First-principles data

PBE+D3(BJ) gives the neutral hydrogen interstitial in Sn2S3Se in #156 (simulation box of 24 atoms) a largest displacement magnitude among host-lattice atoms of 0.119 angstrom.
PBEsol predicts that the (111) facet of antifluorite sodium telluride (film 8.4 angstroms in thickness) has a conduction band minimum below the vacuum level of 2.0 eV.
r2SCAN predicts that neutral antisite gallium on the selenium sublattice in a sheet of gallium selenide (GaSe) (simulation box of 36 atoms) has a distance between the outermost atomic planes of 4.836 angstrom, an average outward breathing displacement of the defect's nearest neighbours of 0.153 angstrom and a largest displacement magnitude among host-lattice atoms of 0.181 angstrom.
MACE-MPA-0+D3(BJ) (machine-learned potential) predicts that a neutral H interstitial in stishovite (SiO2) in P42/mnm (48-atom cell, Si-rich) has a formation energy E_f of 1.2 eV.
r2SCAN gives a substitutional hafnium impurity at the titanium site (next to 3 C and 3 N) in Ti3CN2 in #164 (8.33% Hf doping) a unit-cell edge length a of 3.041 angstrom, a lattice parameter c of 7.445 angstrom, an avg. dopant–NN distance (6 neighbors) of 2.199 angstrom and a relative variation of the volume per atom of 2.049 %.
PBEsol predicts that the (100) facet of zirconium titanium silicide ZrTiSi2 in #31 (film 3.7 angstroms in thickness) has an electronic DOS in a window of about ±0.2 eV centered on the Fermi energy of 0.736 states/eV per atom.
PBE predicts that a sheet of NbSe2 in P63/mmc (1 layer) has an electronic DOS in a window of about ±0.2 eV centered on the Fermi energy of 0.692 states/eV per atom.
PBEsol predicts that titanium orthosilicate (TiSiO4) in #5 has a unit-cell edge length a of 9.160 angstrom, a cell parameter along the b axis of 5.189 angstrom and a lattice parameter c of 9.151 angstrom.